crystal	symmetry	case	theory	remark	work function [eV]
Bi2Mg6N	Fm-3m, no. 225	(111) surface plane, 15.6 Å film	PBEsol	-	3.53
InGa3AsSb3	Cm	(010) surface, 13.8 Å film	BEEF-vdW	-	4.44
Cr7Mo6	R-3m, no. 166	(10-11) surface plane, 8.2 Å film	r2SCAN	-	4.26
Co4Fe3	-	(001)-cut slab, about 10 Å thick ({100} on the underlying cubic axes), with Pd for the outermost Co	WC	-	4.77
Hf2ZrRhAu2Al3	Amm2	(010) surface, 11.6 Å film	r²SCAN+SOC	-	3.72
BPd6Zn2	-	(111)-cut slab, about 9 Å thick (on the ordered crystal's own axes)	HSE12s	-	4.61
YPdGe2	Cmcm	(001) surface, 8.5 Å film	HSE06	-	4.10
BaPb3	-	(0001) film, about 14 Å thick	PBEsol	-	3.21
Mo2Ti3	R-3m, no. 166	(0001) surface plane, 4.6 Å film	HSE12s	-	3.57
Fe3Pt2Pd	P4/mmm	(110) surface, 7.6 Å film	HSE06	doubtful	4.66
Ir3Ru	Pm-3m, no. 221	(111) surface plane, 11.0 Å film	TM	-	5.39
PdRh2Si2	P4/mbm, no. 127	(100) surface plane, 13.8 Å film	HISS	-	4.70
AsSn3Te2	C2/m, no. 12	(001) surface plane, 19.7 Å film	r²SCAN+rVV10	-	4.71
CoPt2Cu4	Immm	(100) surface, 6.7 Å film	r2SCAN	-	4.51
BaGa2Ni3	P-1, no. 2	(001) surface plane, 13.9 Å film	HSEsol	-	3.09
Ir2Sc3Zn	P4/mmm, no. 123	(101) surface plane, 12.1 Å film	r²SCAN+D3(BJ)-ATM	-	3.80